{"formula": "monoclinic B2 Ba1 Na2 O6 Sr1", "sg": "Cm", "case": "+1% isotropic strain within the (100) plane", "xc": "PET-OMAD-S (machine-learned potential)", "energy relative to the unstrained cell [meV/atom]": 0.956, "mean in-plane stress, positive in tension [GPa]": 1.221}
{"formula": "rhombohedral BaCoNi₃O₈ (barium cobalt nickel oxide)", "sg": "R3̄m", "xc": "WC", "density of states within about 0.4 eV of the Fermi level [states/eV per atom]": 0.577, "spin polarisation near the Fermi level [%]": 38.69, "largest spin moment on one atom [μB]": 0.253}
{"formula": "monoclinic Ge5 Se3 Te2", "sg": "C2/m", "case": "at 1.5 GPa", "xc": "LDA", "remark": "doubtful: the gap is so narrow that the bands may be crossed or inverted", "computed smallest direct gap [eV]": 0.113}
{"formula": "YPd4Cu2Ga", "sg": "R-3m", "xc": "WC", "density of states within about 0.2 eV of the Fermi level [states/eV per atom]": 0.440}
{"formula": "tetragonal NaBaCdSb (sodium barium cadmium antimonide)", "sg": "P4/nmm", "xc": "WC", "remark": "doubtful: it includes the strain energy of another functional's geometry", "energy relative to the F-43m order [meV/atom]": 147.6}
{"formula": "hexagonal intermetallic Zr₆FeAl₂", "sg": "P6̄2m", "xc": "r2SCAN", "energy of formation [eV per atom]": -0.28}
{"formula": "tetragonal CdPbTe₂ (cadmium lead telluride)", "sg": "P4/mmm", "xc": "PBEsol", "density [g/cm³]": 7.892, "mean distance to the nearest neighbour [Å]": 3.108, "lattice constant a [Å]": 4.411, "lattice constant c [Å]": 6.216, "mean distance from the Cd site to its 6 nearest neighbours [Å]": 3.115}
{"formula": "cubic intermetallic Au₂CuIn", "sg": "Fm3̄m", "xc": "r2SCAN", "computed band gap [eV]": 0.00}
{"formula": "monoclinic C3 N2 Ti6", "sg": "C2/m", "case": "-2% isotropic strain within the (010) plane", "xc": "vdW-DF", "density of states within about 0.4 eV of the Fermi level [states/eV per atom]": 0.358}
{"formula": "cubic ScIrCoGe (scandium iridium cobalt germanide)", "sg": "F4̄3m", "case": "at 5 GPa", "xc": "optB88-vdW", "density of states within about 0.2 eV of the Fermi level [states/eV per atom]": 0.328, "mean Fermi velocity [10⁵ m/s]": 4.362, "spin polarisation near the Fermi level [%]": 86.73, "largest spin moment on one atom [μB]": 0.931}
{"formula": "monoclinic Cl4 Cs1 Cu4 I2 Rb1", "sg": "Pm", "xc": "SG4", "volume [Å³ per atom]": 27.7}
{"formula": "orthorhombic As1 Na2 P1 Si1", "sg": "Ima2", "xc": "LAK", "mean electron mass [electron masses]": 0.66}